DFT results

1. LaYNb2O8 (space group C2): HSE06 (remark: doubtful: it includes the strain energy of another functional's geometry) energy of mixing from LaNbO4 and YNbO4 in the C2/c structure 13.43 meV/atom